Computed values

compound & space group & system & theory & remark & result \\
\hline
α-cristobalite SiO₂(101) with a single-silanol density of 4.9 nm⁻² & - & band of the O-H stretch of hydrogen-bonded OH bonded to Hf and Si (one mode per cell) at the reacting site after the step Hf-O-H* + InMe3 → Hf-O-InMe2* + CH4 (earlier: HfCl4 binds at O-H and loses Cl as HCl, then H2O replaces the grafted group's Cl with OH, releasing HCl (three times)), 1.6 nm² cell & GGA-PBEsol & such values missed their lab check in r2SCAN+rVV10; noisy force constants; the product may have lower forms & harmonic vibrational wavenumber ν̃ 3293 cm-1 \\
amorphous HfO₂ surface with F at an areal density of 6.7 atoms/nm² & - & Cl atom (bonded to Ti; Cl-Ti 2.19 Å) of intact adsorbed TiCl4, coverage 0.84 per nm² & HSE06 ΔSCF on r2SCAN+rVV10 geometries & its lab check passed, but had no case like this; one small patch, and a learned potential made the glass; the surface is metastable, as it has a lower form; a bond of the surface opens & binding energy E_b of the chlorine 2p3/2 level with respect to the vacuum level of the surface without adsorbates (calibrated to one measured line) 204.17 eV \\
amorphous In-Zn oxide (In:Zn = 2:1) & - & O atom (bonded to 3 In at 2.10 to 2.15 Å), defect-free, quenched sample 5 & LAK on r2SCAN geometries & such values missed their lab check; a learned potential made the glass & C_Q (e²qQ/h) of ¹⁷O 2.98 MHz \\
an Al vacancy near the interface of pseudomorphic Al0.25Ga0.75N on GaN(0001) & - & 1.0 Å into the Al0.25Ga0.75N from interface 2, the N face, (000-1), of GaN against Al0.25Ga0.75N, at a site bonded to 4 N & TASK & one site in one model; one charge is only metastable; the defect moves or rebonds away from this site; a broken-symmetry spin state; the same calculation in HSE06 missed its lab check & E(+2/+1) − E_V, with E_V of GaN -0.34 eV \\
a single Mn adatom on bare NiSi(010), in the setting Pnma, whose b is the shortest axis & - & - & rev-vdW-DF2 & the same calculation in r2SCAN+rVV10 missed its lab check on barriers; the thin slab distorts; the surface is metastable, as it has a lower form & adatom migration barrier for hopping in the most favourable direction 0.912 eV \\
bare NiAl(110) & - & ordered monolayer of the amine C8H19N (R-NH2 → RNH2*, R = octyl) & optB88-vdW on rev-vdW-DF2 geometries & not checked against measurements; a small difference, which magnifies errors & grafting energy per additional molecule between grafting densities of 3.46 and 4.33 nm⁻² (negative = favourable) -1.4 eV \\
the reaction RhF6* → RhF5* + F* on Si-terminated MnP-type RhSi(011) (axes b < a < c) precovered with 7.6 CH3 per nm² & - & 1.58 nm² cell & harmonic transition-state theory on rev-vdW-DF2 & this method missed its lab check on clean surfaces' barriers; the layer rearranges into a higher form than its reference, and a lower one may exist; the search may have missed a lower arrangement of the layer; may be too fast, as any rise to the separated fragments isn't counted & log10(k_1/s⁻¹), forward step, T = 200 °C 9.4; log10(k_1/s⁻¹), forward step, T = 300 °C 10.0; log10(k_1/s⁻¹), forward step, T = 400 °C 10.3 \\
amorphous oxide of Ga and Zn in the atomic ratio 2:1 & - & Ga atom (bonded to 3 O and 1 H; to 4 O without the defect; 1.60 Å from the defect) at an O vacancy holding one H (charge +1; as H on metal; the missing O was bonded to 3 Ga; nearest metals Ga at 1.6 Å, Ga at 2.2 Å, Ga at 2.7 Å, Zn at 3.2 Å and Ga at 3.5 Å) & r²SCAN & not checked against measurements; a learned potential made the glass; without the cell's charged background, about 0.2 eV higher per unit of positive charge; with the core hole its sign may differ & initial-state ΔBE(Ga 1s) vs. the Ga mean in the defect-free film 0.54 eV; ΔE_B(Ga 1s, initial state) with respect to the same site in the defect-free cell 0.27 eV \\
reaction Cu(P(CH3)3)(acac)* → Cu(P(CH3)3)* + acac* on Al-terminated θ-CuAl2(001) precovered with 2.7 CH3CH(CH2)CH3 per nm² & - & 1.83 nm² cell, acac: acetylacetonate & r2SCAN+rVV10//rev-vdW-DF2 & the same calculation in rev-vdW-DF2 missed its lab check on clean surfaces' barriers; the surface itself rearranges; a bond is so stretched that an adsorbate may be little more than its pieces; the layer rearranges into a higher form than its reference, and a lower one may exist; an adsorbed state may be short-lived; it may split as it lands; the search may have missed a lower arrangement of the layer; no saddle, as the path falls straight to the products & forward barrier on the proposed reaction coordinate, measured from the adsorbed reactant 0.17 eV \\
amorphous In-Ga-Zn oxide (In:Ga:Zn = 2:1:3) & - & O atom (bonded to 3 In and 1 Zn; 3.96 Å from the defect) at interstitial H (charge +1; as a hydroxyl; nearest metals Zn at 2.4 Å, In at 2.5 Å, Zn at 2.7 Å, In at 2.7 Å and Ga at 3.0 Å) & HSE06 on r2SCAN geometries & such values missed their lab check; a learned potential made the glass; includes a lasting rearrangement of the glass; the sign means little, as η is near 1 & C_Q (e²qQ/h) of ¹⁷O 2.66 MHz \\
TiN(111) with NH adsorbed at 100% of the lattice positions that the next N atoms would occupy & - & surface N atom (bonded to 3 Ti, and to Mg of the adsorbate; level with the adsorbate-free surface's top heavy atom) beside the adsorbed product of the step N-H* + MgCp2 → N-Mg(C5H5)* + CpH, coverage 1.08 per nm² & r2SCAN+rVV10 & an idealized termination; the product may have lower forms & smallest bonded N–Ti distance 1.92 angstrom; longest N–Ti bond length 1.99 angstrom; length of the N-Mg bond to the adsorbed species 2.07 angstrom \\
hafnium on the indium site near the interface of a-HfO₂ on a-In₃GaZn₂O₈ & - & 1.5 Å into the amorphous In3GaZn2O8 from interface 1, at a site bonded to 5 O, Fermi level at the VBM of amorphous In3GaZn2O8, against hcp Hf and tetragonal In & r²SCAN & one site in one model; not checked against measurements & formation energy for a defect charge of +1 -6.62 eV \\
gaseous SiF2(OSiMe3) & - & name: difluoro(trimethylsiloxo)silicon & binary-encounter-Bethe (BEB) theory on G0W0 levels//ωB97X-D3(BJ) & not checked against measurements & electron energy at the peak of the ionisation cross section 82 eV \\
HfZrO4 & Pc & La on Hf's site next to Si on Hf's site, polar orthorhombic phase, Hf and Zr in alternate (001) planes, charge 0, spin 1/2, about C1 symmetry, nucleus: O with 1 O at 2.09 Å, 1 Hf at 2.14 Å and 2 Zr at 2.17 to 2.26 Å, with the most spin & DD-PBE0 on HSE06 geometries & a lower, rearranged state exists & Fermi contact hyperfine coupling a_iso of ¹⁷O -69.3 MHz; A_dip(¹⁷O) (A∥ = A_iso + 2A_dip) -98.0 MHz; e²qQ/h for ¹⁷O -10.0 MHz; Voronoi spin population of the atom 0.616 electrons \\
wurtzite aluminum nitride & - & Al-site Cr (Cr_Al), charge -1, spin 2, about C3v symmetry, nucleus: Al with 4 N at 1.86 to 1.91 Å, 3.08 Å from the atom with the most spin, mean of 3 alike & HSE & the isotropic part lacks core polarization & isotropic ²⁷Al HFCC 4.35 MHz; ²⁷Al dipolar hyperfine coupling b (A_∥ = a_iso + 2b) 0.58 MHz \\
gaseous Te(NEt2)(OH)⁻ & - & doublet, anion of: (diethylamido)(hydroxo)tellurium & ωB97X-D3(BJ) & - & zero-point energy E_ZP 4.079 eV \\
a free-standing (-111) film of 6 cation layers cut from monoclinic (P21/c) ZrO2 & - & bare, doped with 1 Sn for Zr per 44 Å² cell, dopants in the second cation layer & r2SCAN on r2SCAN+rVV10 geometries & the same calculation in r2SCAN+rVV10 missed its lab check & segregation energy from the film's middle (negative if favorable) -0.056 eV per Sn \\
surface step Ir(CH₂CH)(C₂H₄)(acac)* → Ir(CH₂CH)(C₂H₄)* + acac* on the Ir(100) surface & - & acac: acetylacetonate & r2SCAN+rVV10//rev-vdW-DF2 & the same calculation in rev-vdW-DF2 missed its lab check; the saddle has no imaginary mode on a rigid slab; the barrier may be too low, as DFT didn't follow the whole path & intrinsic activation energy of the surface step, from the adsorbed reactant 0.71 eV \\
In₂O₃ (amorphous) & - & O atom (of a hydroxyl; neighbours In at 2.20 Å (which has 5 O), In at 2.27 Å (4 O), In at 2.27 Å (6 O); H at 1.028 Å; 1.03 Å from the defect) at interstitial H (charge -1; as a hydroxyl; nearest metals In at 2.5 Å, In at 2.6 Å, In at 2.8 Å, In at 2.9 Å and In at 3.3 Å) & LAK on r2SCAN geometries & such values missed their lab check; a learned potential made the glass; it may ionize in a larger cell; metals trap two of the electrons, and in HSE06 such forms are almost never as stable as charge +1 & C_Q (e²qQ/h) of ¹⁷O -4.08 MHz; asymmetry η_Q of the quadrupole coupling tensor 0.73 \\
Ga₂O₃ (amorphous) & - & O atom (bonded to 3 Ga; to 2 Ga without the defect; 2.72 Å from the defect) at an O vacancy with one H 3.0 Å away (charge -1; as H on metal; the missing O was bonded to 3 Ga; the metals nearest to the vacant site are Ga at 1.5 Å, Ga at 1.8 Å, Ga at 2.3 Å, Ga at 3.2 Å and Ga at 3.5 Å) & HSE06 on r2SCAN geometries & such values missed their lab check; a learned potential made the glass; metals trap two of the electrons & C_Q (e²qQ/h) of ¹⁷O 4.74 MHz \\
amorphous In-Ga oxide (In:Ga = 1:2) & - & O atom (bonded to 1 In and 2 Ga; 3.63 Å from the defect) at an O vacancy (charge 0; the missing O was bonded to 3 In and 1 Ga; nearest metals In at 1.7 Å, Ga at 2.1 Å, In at 2.3 Å, In at 2.4 Å and Ga at 3.0 Å) & HSE06 on r2SCAN geometries & such values missed their lab check; a learned potential made the glass & C_Q (e²qQ/h) of ¹⁷O 4.38 MHz \\
an adatom of Al on free-standing monolayer GeS (puckered) & - & - & r2SCAN+rVV10 & the same atoms are lower as another defect; not checked against measurements & E^f[D^0] with fcc Al as the Al reservoir 1.83 eV \\
bare anatase TiO2(101) & - & C atom (bonded to 2 F and 2 C; one of 4 alike) of intact adsorbed octafluorocyclobutane, coverage 0.86 per nm² & r2SCAN on r2SCAN+rVV10 geometries & - & C Bader charge (ground state) 1.33 e; Bader charge of C with the core hole (hole charge included) 0.42 e; adsorbate's uptake of Bader electrons in response to core ionisation (overstates the charge transfer) 0.04; peak-to-peak variation of the initial-state carbon 1s shift among like atoms 0.24 eV \\
amorphous oxide of In and Zn in the atomic ratio 5:1 & - & In atom (bonded to 5 O; to 6 O without the defect; 2.54 Å from the defect) at an O vacancy (charge 0; the missing O was bonded to 2 In and 1 Zn; nearest metals Zn at 1.7 Å, In at 2.1 Å, In at 2.5 Å, Zn at 2.7 Å and In at 3.0 Å) & r²SCAN & not checked against measurements; a learned potential made the glass; it may ionize in a larger cell; with the core hole its sign may differ & initial-state ΔBE(In 1s) vs. the In mean in the defect-free film 0.21 eV; ΔE_B(In 1s, initial state) with respect to the same site in the defect-free cell 0.67 eV \\
low-density a-InGaZnO₄ model with ρ = 5.24 g·cm⁻³ & - & O atom (neighbours Ga at 1.80 Å (which has 4 O), In at 2.06 Å (5 O), Zn at 2.19 Å (5 O)), defect-free, quenched sample 5, 1 eV broadening, energy scale calibrated to ZnO's measured peak & r2SCAN with a full core hole & such values missed their lab check; a learned potential made the glass & O K-edge absorption onset at a cross section of 0.25 Mb 531.44 eV; intensity-weighted mean energy of the O K-edge absorption (528–548 eV) 538.50 eV; O K-edge NEXAFS peak position (1st of 3) 533.7 eV; position of the 2nd of 3 oxygen K-edge absorption peaks 537.3 eV; position of the 3rd of 3 oxygen K-edge X-ray absorption peaks 544.0 eV \\
amorphous oxide of Ga and Zn in the atomic ratio 5:1 & - & Ga atom (bonded to 4 O at 1.79 to 1.89 Å) (the lower in coupling of 2 such), defect-free, quenched sample 6 & LAK on r2SCAN geometries & such values missed their lab check; a learned potential made the glass & C_Q(⁷¹Ga) -21.5 MHz \\
β-Si3N4(0001) with 6.0 NH2 and 6.0 NH per nm² & - & band of the antisymmetric Mo-F stretch of F bonded to Mo (mixed with the motion of the slab's own bonds; 2 modes per cell) at the reacting site after the step N-H* + MoF6 → N-MoF5* + HF, 1.5 nm² cell & r2SCAN+rVV10 & other bonds also changed, which the equation doesn't show; the product may have lower forms; less sure, as it couples to atoms that were held & assigned motion's contribution to the vibrational band 40 % \\
cleavage of one H atom from adsorbed HN(CH₃)₂ to form N(CH₃)₂* and H* on the Sc/Si termination of ScSi(010) (axes chosen so that c < a < b) & - & - & optB88-vdW//rev-vdW-DF2 & the same calculation in rev-vdW-DF2 missed its lab check & intrinsic activation energy of the surface step, from the adsorbed reactant 0.95 eV; saddle-point energy with respect to the gaseous reactant -0.30 eV \\
the reaction AlCl3* → AlCl2* + Cl* on Al/Ir-terminated IrAl(110) precovered with 3.9 Al per nm² & - & 1.02 nm² cell & rev-vdW-DF2 & this method missed its lab check on clean surfaces' barriers; it may split as it lands & intrinsic activation energy of the surface step, from the adsorbed reactant 0.66 eV \\
reaction Al(C2H5)(acac)* → Al(acac)* + C2H5* on Al-terminated Ni2Al3(10-11) & - & acac: acetylacetonate & RPBE//rev-vdW-DF2 & the saddle has no imaginary mode on a rigid slab & intrinsic activation energy of the surface step, from the adsorbed reactant 1.01 eV \\
hydroxylated α-Al2O3(0001), with 15.3 bridging OH per nm² & - & reaction O-H* + Al(acac)3 → O-Al(acac)2* + Hacac (first ligand exchange), 1.37 nm² cell & HSE06-D3(BJ)//r2SCAN+rVV10 & - & calculated E_gap (thin slab, incl. surface states, before reaction) 5.60 eV; highest occupied level of the slab relative to the vacuum level before the reaction -6.36 eV; slab LUMO energy relative to vacuum before the reaction step -0.76 eV \\
Ge(111), with one H on each top Ge atom & - & etch step (*Ge)3GeH + I(g) → (*Ge)3Ge• + HI(g) (I• taking H), 1.25 nm² cell & r2SCAN+rVV10 & without the halogen atom's spin-orbit coupling & change in zero-point energy upon adsorption, before reaction -0.07 eV; ZPE correction to the reaction energy (separated reactants → separated products) -0.06 eV \\